Computed values

rSCAN run on As2Se3, Si substitutional on As (Si_{As}) (6-fold site) in a sheet, x_Si = 25% (remark: doubtful) finished: work function Φ = 4.38 eV
TM run on orthorhombic Mg4La2AuAg (space group #38), (110) facet, d_slab = 6.0 Å finished: work function Φ = 3.53 eV
r2SCAN meta-GGA run on Au2In, slab cut parallel to the (101) plane, approximately 9 Å thick, with Bi on the outermost In sites finished: work function Φ = 4.01 eV
DFT (PBEsol) run on orthorhombic RuCo4Ni (space group #38), (110) facet, d_slab = 5.3 Å finished: work function Φ = 4.67 eV
AM05 run on Sr3Al2Ge2, slab cut parallel to the (010) plane, approximately 7 Å thick, with In on the outermost Al sites finished: work function Φ = 2.25 eV
HSE06 hybrid DFT run on CaYS2 (space group P4/mmm), (110) surface, 11.0 Å film (remark: doubtful) finished: work function Φ = 1.85 eV
HSE12s run on tetragonal PdAu4Ag3 (space group #139), (100) facet, d_slab = 8.1 Å finished: work function Φ = 4.56 eV
HSE12s+SOC run on BaPdInSn2, slab cut parallel to the (100) plane, ~10 Å thick, indexed on the ordered crystal's axes, outermost In replaced by Al finished: work function Φ = 3.66 eV
DFT (PBEsol) run on WPt2Ni (space group I4/mmm), (100) surface, 5.7 Å film finished: work function Φ = 5.35 eV
DFT (PBEsol) run on hexagonal CoNiAs (space group #189), (10-10) facet, d_slab = 15.6 Å finished: work function Φ = 4.87 eV
HSE06 hybrid DFT run on rhombohedral Au (space group #166), (0001) facet, d_slab = 4.8 Å (remark: doubtful) finished: work function Φ = 5.42 eV [experiment: Au (Fm-3m): work function 4.9 eV (293 K, typical value)]
rMS-RPBEl run on orthorhombic MgLa2Co2 (space group #71), (010) facet, d_slab = 5.7 Å finished: work function Φ = 3.24 eV
DFT-LDA run on Bi2O2BrI, neutral Bi-on-I antisite in a sheet, 24-atom cell (remark: doubtful) finished: work function Φ = 5.91 eV
PBEsol+SOC run on tetragonal NiAu2 (space group #139), (110) facet, d_slab = 4.0 Å finished: work function Φ = 5.43 eV
r2SCAN+D4+SOC run on In2SbSe (space group P4/mmm), (110) surface, 14.8 Å film (remark: doubtful) finished: work function Φ = 4.40 eV
r2SCAN meta-GGA run on tetragonal Pd2AuCu3 (space group #123), (110) facet, d_slab = 8.6 Å finished: work function Φ = 4.98 eV
r2SCAN meta-GGA run on tetragonal HfZr2Zn3 (space group #123), (110) facet, d_slab = 9.3 Å finished: work function Φ = 4.16 eV
HSE06 hybrid DFT run on orthorhombic Sr3InAlSi2 (space group #44), (010) facet, d_slab = 9.5 Å finished: work function Φ = 3.15 eV
HSE06 hybrid DFT run on Ni5Si (space group Pmmn), (001) surface, 9.8 Å film (remark: doubtful: the cells may be in different spin or electronic states, so their differences needn't come from the stated change) finished: work function Φ = 4.12 eV
DFT (PBEsol) run on tetragonal CrIr (space group #123), (110) facet, d_slab = 5.6 Å (remark: doubtful) finished: work function Φ = 5.09 eV
r2SCAN+SOC run on tetragonal Zr8Au (space group #139), (101) facet, d_slab = 11.6 Å finished: work function Φ = 3.49 eV
DFT (PBEsol) run on cubic La2NiGa6 (space group #225), (110) facet, d_slab = 9.4 Å finished: work function Φ = 3.94 eV
HSEsol run on hexagonal Ti3Ni3GeSi2 (space group #189), (10-10) facet, d_slab = 15.8 Å finished: work function Φ = 3.58 eV
DFT (PBEsol) run on MgHfZrAg, slab cut parallel to the (110) plane, approximately 9 Å thick, with Au on the outermost Ag sites finished: work function Φ = 3.82 eV